Computed values

The (001) surface plane of WIr (space group Pmma) was studied in r²SCAN (remark: on the W side of (001), with the saddle 0.64 eV below the gas), where its barrier to splitting gaseous H2O in r2SCAN equals 0.00 eV.
Within r²SCAN, the (111) surface plane of Ta2Si (space group I4/mcm) is found to have a work function of 4.1 eV.
CuMg3AlS5 (space group R3m) was studied in r²SCAN, where its net magnetic moment equals 0.0 μB per atom.
Within r²SCAN, Ti2CrTc3 (space group Cmmm) is found to have a calculated band gap of 0.0 eV.
Within HSE06 with spin-orbit coupling where it matters, at 300 K, SrC2 (space group C2/m) is found to have a density-of-states mass of the electrons in HSE06 of 0.97 mₑ.
Within r2SCAN+rVV10, the (103) surface of CsRbPdGe2 (space group Pmma) is found to have a surface energy of 0.4 J/m².
Within r2SCAN+rVV10, SrCuSi (space group P6_3/mmc) is found to have a volume of 22 Å³ per atom.
Y6Pd16In7 (space group Fm-3m) was studied in r²SCAN, where its density equals 9.02 g/cm³, its energy above competing phases equals 40 meV/atom, its cohesive energy equals 4.49 eV/atom and its states at Fermi level equals 0.50 per eV per atom.
ordered BeGe0.5Si0.5N2 (space group Pmc2_1) was studied in r²SCAN, where its formation energy equals -1.1 eV per atom.
NaBa4Cu3S4F4 (space group P-42m) was studied in HSE06, where its formation energy equals -2.3 eV per atom.
Lu6Fe4Pd5 (space group Cmmm) was studied in r²SCAN (remark: the magnetic order is undecided), where its net magnetic moment equals 0.0 μB per atom.
In14NbTe14 (space group P-1) was studied in r2SCAN+rVV10, where its density equals 5.83 g/cm³, its energy above competing phases equals 99 meV/atom and its cohesive energy equals 3.05 eV/atom.
The (001) surface plane of RbCu3O4 (space group P4/mmm) was studied in r2SCAN+U+rVV10, where its surface energy equals 0.4 J/m².
Ti2AgC (space group Cmcm) was studied in r²SCAN, where its volume equals 14 Å³ per atom.
Within r²SCAN, BaSmPt4 (space group F-43m) is found to have a bulk modulus of 141 GPa.
Within HSE06, Zn2SnSiN4 (space group Pmn21) is found to have a volume of 12 Å³ per atom.